When rock-salt AgCl (space group Fm-3m) (+0.75% uniaxial strain along [110]) is calculated with PBEsol+D3 (remark: doubtful), the direction-averaged hole mass mh (harmonic mean) is 0.603 m0.

We ran r2SCAN on monoclinic TiSi2O6 (space group C2/c, no. 15) (remark: doubtful) and found that its direction-averaged hole mass mh (harmonic mean) is 2.241 m0.

We ran r2SCAN on tetragonal ordered Sn0.5Si0.5Se2 (space group I-4, no. 82) (remark: doubtful) and found that its direction-averaged hole mass mh (harmonic mean) is 0.708 m0.

We ran PBE on monoclinic Al5InAsSb5 (space group Cm, no. 8) (on the lattice of InGa5AsSb5) and found that its direction-averaged hole mass mh (harmonic mean) is 0.129 m0.

We ran LDA on trigonal MgSiN2 (space group P3m1, no. 156) (on the lattice of MgGeN2) (remark: doubtful) and found that its direction-averaged hole mass mh (harmonic mean) is 0.922 m0.

We ran PBEsol on monoclinic ordered Mg0.75Cd0.25O (space group C2/m, no. 12) and found that its direction-averaged hole mass mh (harmonic mean) is 1.176 m0.

When WSnS4 (space group P-6m2) is calculated with LAK (remark: doubtful: the gap is so narrow that the bands may be inverted), the direction-averaged hole mass mh (harmonic mean) is 0.782 m0.

We ran PBEsol on GaInO3 (space group R3c) and found that its direction-averaged hole mass mh (harmonic mean) is 1.521 m0.

We ran PBE on rhombohedral ZnSiO3 (space group R32, no. 155) (+1.2% uniaxial strain along [0001]) (remark: doubtful) and found that its direction-averaged hole mass mh (harmonic mean) is 1.329 m0.

When monoclinic Ge2HfN4 (space group Pm, no. 6) (+3% biaxial strain in the (010) plane) is calculated with PBEsol (remark: doubtful), the direction-averaged hole mass mh (harmonic mean) is 1.175 m0 and the strain-induced change in total energy is 22.80 meV atom⁻¹.

We ran AM05 on hexagonal La2ScAlO6 (space group P-6m2, no. 187) and found that its direction-averaged hole mass mh (harmonic mean) is 2.101 m0.

We ran AM05 on ZnTe (space group P6222) and found that its direction-averaged hole mass mh (harmonic mean) is 0.113 m0. Measurements on ZnTe (zinc blende, F-43m) find a hole mass of 0.6 m_e (single value).

We ran GFN1-xTB (tight binding) on monoclinic SnSi5Ge6 (space group Cm, no. 8) (+0.5% uniaxial strain along [010]) (remark: doubtful: the gap is so narrow that the bands may be inverted) and found that its direction-averaged hole mass mh (harmonic mean) is 0.182 m0.

When cubic NaSbF6 (space group Fm-3m, no. 225) (+1.6% uniaxial strain along [110]) is calculated with RPBE (remark: doubtful), the direction-averaged hole mass mh (harmonic mean) is 5.301 m0.

We ran PBEsol on rhombohedral Y2PbSnO6 (space group R-3, no. 148) (remark: doubtful) and found that its direction-averaged hole mass mh (harmonic mean) is 7.569 m0.

When rhombohedral GaCdInO4 (space group R3m, no. 160) (at 7.5 GPa) is calculated with PBEsol (remark: doubtful), the direction-averaged hole mass mh (harmonic mean) is 1.082 m0.

We ran vdW-DF on hexagonal ordered AlSe0.5S0.5 (space group P-6m2, no. 187) and found that its direction-averaged hole mass mh (harmonic mean) is 0.666 m0.

We ran PBE on tetragonal HfZr2SnO8 (space group P-4m2, no. 115) and found that its direction-averaged hole mass mh (harmonic mean) is 1.510 m0.

When B3 AlP is calculated with r2SCAN, the direction-averaged hole mass mh (harmonic mean) is 0.365 m0 and the melting temperature Tm is 2244 K. When it is measured, the melting point is 2550 °C, or 2823 K (cubic).

When triclinic SnSiGe2O8 (space group P-1, no. 2) (+1% biaxial strain in the (001) plane) is calculated with BLYP, the direction-averaged hole mass mh (harmonic mean) is 1.520 m0, the strain-induced change in total energy is 1.802 meV atom⁻¹ and the average of the two in-plane principal stresses (tension taken as positive) is 3.089 GPa.

When monoclinic Cs4As3Cl3 (space group Cm, no. 8) is calculated with LAK (remark: doubtful), the direction-averaged hole mass mh (harmonic mean) is 6.115 m0.

When trigonal BeZn3S4 (space group P3m1, no. 156) (-2% biaxial strain in the (11-20) plane) is calculated with r2SCAN, the direction-averaged hole mass mh (harmonic mean) is 0.564 m0, the strain-induced change in total energy is 7.473 meV atom⁻¹ and the average of the two in-plane principal stresses (tension taken as positive) is -3.166 GPa.

We ran WC on GaAlO3 (space group R3c) (at 10 GPa) and found that its direction-averaged hole mass mh (harmonic mean) is 1.491 m0.

We ran r2SCAN on YSc3Al2N6 (space group C2) (+1% biaxial strain in the (001) plane) and found that its direction-averaged hole mass mh (harmonic mean) is 0.414 m0, its strain-induced change in total energy is 3.395 meV atom⁻¹ and its average of the two in-plane principal stresses (tension taken as positive) is 4.847 GPa.

When rhombohedral Sr2BN2I (space group R-3m, no. 166) is calculated with GLLB-SC (remark: doubtful), the direction-averaged hole mass mh (harmonic mean) is 3.122 m0.

When hexagonal BN (-1.5% biaxial strain in the (0001) plane) is calculated with SCAN (remark: doubtful), the direction-averaged hole mass mh (harmonic mean) is 0.938 m0.

We ran r2SCAN on tetragonal ordered Zr0.5Ti0.5O2 (space group I-4m2, no. 119) and found that its direction-averaged hole mass mh (harmonic mean) is 2.724 m0.

When trigonal La2Y2Lu2O9 (space group P3m1, no. 156) is calculated with r2SCAN (remark: doubtful), the direction-averaged hole mass mh (harmonic mean) is 5.524 m0.

We ran PBE on tetragonal Sb2S2Te (space group I4_1md, no. 109) (remark: doubtful: it relaxed to a cell whose proportions differ from the given one's by over 8%) and found that its direction-averaged hole mass mh (harmonic mean) is 1.828 m0.

We ran GFN1-xTB (tight binding) on SnSi3Ge4 (space group P-4m2) (+0.8% uniaxial strain along [001]) (remark: doubtful: the gap is so narrow that the bands may be inverted) and found that its direction-averaged hole mass mh (harmonic mean) is 0.127 m0.

When orthorhombic CaBr2 (-1% uniaxial strain along [010]) is calculated with PBEsol (remark: doubtful), the direction-averaged hole mass mh (harmonic mean) is 0.857 m0.

We ran r2SCAN on MgZnO2 (space group R3m) (-1.5% biaxial strain in the (10-10) plane) (remark: doubtful) and found that its direction-averaged hole mass mh (harmonic mean) is 0.832 m0.